Calculated properties

DFT-HSE06 gives a V_N–2F complex near the interface of Si$_3$N$_4$ on the polar Al$_{0.25}$Ga$_{0.75}$N faces (a-Si$_3$N$_4$, 1.2 Å from interface 1 on metal-polar Al$_{0.25}$Ga$_{0.75}$N(0001)) (remark: one site in one model; not checked against measurements) a passivation reaction energy (negative if exothermic) exchanging atoms with F2 molecules (Fermi level at mid-gap of Al0.25Ga0.75N) of -8.40 eV and a passivation reaction energy (negative if exothermic) from 2 HF, releasing H2 (Fermi level at mid-gap of Al0.25Ga0.75N) of -2.59 eV. HSE06 ΔSCF on r²SCAN+rVV10 geometries predicts that a C atom (in C2H5O; bonded to 2 H, O and C) of reacted EtOH (split into C2H5O (on Si) and H (on C)) on clean hexagonal 4H-SiC(11$\bar{2}$0) (coverage = 0.93/nm2) (remark: other products may be lower) has a core-level C 1s binding energy (from the vacuum level of the adsorbate-free surface, calibrated to one measured line) of 291.13 eV and a core-level C 1s binding-energy shift (relative to the substrate's own line) of 3.23 eV. r²SCAN+rVV10 gives HfO$_2$ in the tetragonal P42/nmc structure with Nd replacing 6.25% of the cations, charge-balanced by vacancies on 1.56% of the O sites (epitaxially strained to the (111) plane of the polar phase at 0% biaxial strain, in its own lowest-energy orientation, single Hf$_{30}$Nd$_2$O$_{63}$ SQS) (remark: this method missed its lab check; the tetragonal cell is distorted, and is tetragonal only on average) an energy relative to the polar Pca21 film of 31.2 meV per formula unit. PBE0-D3(BJ) on r²SCAN+rVV10 geometries predicts that the reaction Si-O + CH3OH → Si-OCH3 + H-O of one molecule with one Si-O bond in B/P co-doped amorphous silica (3 B and 2 P per 14 Si, Si$_{28}$B$_6$P$_4$O$_{75}$ supercell) (at one 1.63 Å bond in a linkage with Si–O–P angle 151°, chosen for a low saddle-point energy, nearest neighbours 4 O for the attacked Si and 1 P plus 1 Si for the leaving O) (remark: the same calculation in r2SCAN+rVV10 missed its lab check on reaction energies; the glass is a bond-switching model) has a reaction energy (from the free gas and the empty glass, negative if favourable) of -0.51 eV. harmonic transition-state theory on r²SCAN+rVV10//rev-vdW-DF2 predicts that AlH–acac bond cleavage in AlH(acac)*, leaving AlH* and acac*, on Pt(111) (acac: acetylacetonate) (remark: the same calculation in rev-vdW-DF2 missed its lab check on barriers; DFT didn't follow the whole path) has a log10 of the backward rate constant in s⁻¹ (300 °C, per site at unit coverages) of 11.5. PBEsol ΔSCF on r²SCAN+rVV10 geometries predicts that a surface Si atom (bonded to 3 Co and 3 Si, and to N of the adsorbate; 0.1 Å below the adsorbate-free surface's top heavy atom) beside intact adsorbed benzotriazole on clean CoSi$_2$(111) surface with Si–Co–Si trilayer termination (coverage = 0.91/nm2) (remark: its lab check passed, but had no case like this) has a core-level Si 2p3/2 binding energy (from the Fermi level, calibrated to one measured line) of 99.85 eV and a core-level Si 2p3/2 binding-energy shift (relative to the substrate's own line) of 0.28 eV. RPBE gives Zr at the Cu(111)/Ti(0001) coincidence interface (solute coverage 1 atom per 0.66 nm², 4:3 coincidence cell, 30° rotation, Ti strained -0.6% and -0.6%) (remark: not checked against measurements; an idealized interface, with no sites tried inside the Ti) a segregation energy from a substitutional site in bulk Cu (negative if bound) (most stable site) of -0.14 eV. PBE0-D3(BJ)//ωB97X-D3(BJ) predicts that the gas-phase conversion of SiH$_2$I$_2$ to SiHI$_2$OCH$_2$CH$_3$ via protonolysis by CH$_3$CH$_2$OH with release of H$_2$ (remark: the same calculation in ωB97M-V missed its lab check on activation energies) has an activation enthalpy at 298 K (from separated reactants, singlet path) of 98.5 kJ/mol. HSE06 on r²SCAN geometries predicts that an In atom (bonded to 6 O; 3.60 Å from the defect) at an O vacancy (charge +2; the missing O was bonded to 1 In and 2 Ga; nearest metals Ga at 2.1 Å, In at 2.3 Å, Ga at 3.1 Å, Ga at 3.5 Å and In at 3.6 Å) in amorphous In-Ga-O with In:Ga = 1:5 (remark: such values missed their lab check, which had only other elements; a learned potential made the glass) has a quadrupole coupling C_Q of ¹¹⁵In of 254 MHz. HISS gives O interstitial near the amorphous ZrO$_2$/amorphous Al$_2$O$_3$ interface (charge-dependent bonding (0: 2 Al + 1 O, -2: 4 Al), 5.5 Å within a-Al$_2$O$_3$ from interface 1) (remark: one site in one model; a metastable level in HSE06; includes a wider rearrangement of the stack; not converged with the cell's size; the same calculation in HSE06 missed its lab check) a transition level above valence band of amorphous ZrO2 (0/-1) of 2.41 eV. DD-PBE0 on HSE06 geometries gives Nb on Hf's site next to interstitial O in monoclinic HfO2 (P21/c) (charge 0, spin 1/2, about C1 symmetry, nucleus: O with 2 O at 2.03 to 2.28 Å and 3 Hf at 2.11 to 2.35 Å, part of the defect and with the most spin) (remark: this charge is never the stable one) an isotropic ¹⁷O hyperfine coupling a of -54.4 MHz, an axial ¹⁷O hyperfine coupling b (A∥ = a + 2b) of -95.3 MHz, a quadrupole coupling eQVzz/h of ¹⁷O of -8.48 MHz and a net spin on the atom (in its Voronoi cell) of 0.585 electrons. DFT-r2SCAN gives an In atom (neighbours O at 2.10, 2.21, 2.23, 2.35 and 2.40 Å; H at 1.81 Å; nearest metal Zn at 2.95 Å; 1.81 Å from the defect) at an O vacancy with one H 2.2 Å away (charge -1; as H on metal; the missing O was bonded to 2 In and 1 Zn; the metals nearest to the vacant site are In at 1.6 Å, Zn at 1.7 Å, In at 2.4 Å, Ga at 3.3 Å and In at 3.5 Å) in amorphous indium gallium zinc oxide with an atomic ratio of In:Ga:Zn = 3:1:1 (remark: such values missed their lab check, which had only other elements; a learned potential made the glass; it may ionize in a larger cell; metals trap two of the electrons, and in HSE06 such forms are almost never as stable as charge +1) a quadrupole coupling C_Q of ¹¹⁵In of -346 MHz and a field-gradient asymmetry η of 0.45. DFT-PBEsol predicts that Ag randomly substituted for Mo in Mo (No. 229) (3.0 for every 100 atomic sites of the perfect crystal) has a root-mean-square displacement of the atoms from their lattice sites of 0.04 Å and a largest principal strain against the perfect crystal at equal volume (in any cell, uncertain by up to 2 points) of 0.1 %. DFT-HSE06 gives the rhodium interstitial (Rh$_\text{i}$) in GaAs (net spin moment: 1 μB for charge 0, 0 μB for charge -1) (remark: one vibration describes it poorly; such barriers missed their lab check, and real ones can be far lower) a classical capture barrier from the configuration-coordinate curves (electron capture at charge 0) of 0.03 eV and a Marcus capture barrier (electron capture at charge 0) of 0.01 eV. r²SCAN+rVV10//rev-vdW-DF2 gives the reaction CH$_2$* + O* → CH* + OH* on the Rh(100) surface (remark: the same calculation in rev-vdW-DF2 missed its lab check) an activation barrier from the separately adsorbed reactants of 1.00 eV. DFT-PBEsol gives polar orthorhombic (Pca21) HfO2 with Gd on 12.5% of the cation sites and compensating vacancies on 3.12% of the O sites ((001) film at 0% biaxial strain, one quasi-random Hf28Gd4O62 cell, uniform polarization reversal through the tetragonal structure) (remark: not checked against measurements) a switching barrier of 41.7 meV per formula unit, an energy of the reversed state relative to the start, with the dopants left in place of 37.9 meV per formula unit and a spontaneous polarization (half the charge switched along c) of 37.4 μC/cm².